Simulation summary

r²SCAN gives cadmium telluride (space group F-43m, cubic) (under uniaxial tension along [211], all other stress components relaxed) a lowest phonon frequency (over a small supercell's wavevectors without the translations, negative if imaginary, at 17.5% tensile strain) of 0.76 THz.
DD-PBE0 predicts that interstitial O in amorphous Ga-Zn-O with an Ga/Zn atomic ratio of 1/1 (relative to (1/2)O2 with E_F at the CB minimum, site whose relaxed q = 0 state is a peroxy group, bonds in Å: first O to Ga 1.93 and Zn 2.02, second O to Zn 1.96 and 1.96) (remark: a learned potential made the glass; not checked against measurements, and a related check on crystals missed; a single hole may be bound too weakly; one site in one model; may include the glass's own relaxation) has a formation energy (charge -1) of -0.36 eV.
r2SCAN+rVV10 + harmonic transition-state theory on rescaled rev-vdW-DF2 geometries and vibrations gives outward diffusion of F at the Ni/Si-terminated NiSi(010) surface (axes b < a < c, the most weakly bound atom of an adsorbed layer of 5.2 F atoms/nm² (3 per cell), with the others left on the surface, from its most stable site 2.15 to 4.3 Å deep to that up to 2.15 Å deep) (remark: not checked against measurements; a whole plane shifted sideways, so it may depend on the slab's size) a log10 of the rate constant in s⁻¹ (200 °C) of 3.8, a log10 of the rate constant in s⁻¹ (300 °C) of 5.4 and a log10 of the rate constant in s⁻¹ (400 °C) of 6.5.
r2SCAN+rVV10 predicts that B2H6 on hydroxylated monoclinic HfO2(001) with 7.6 bridging OH per nm² (coverage 0.95 per nm², reacted: 1 of its B on 1 O, 1 of its H on 1 Hf, rearranged, and in the adsorbate 1 B-H bond opened) (remark: not checked against measurements; other products may be lower) has a reactive adsorption energy from the gas (negative if exothermic) of -1.09 eV.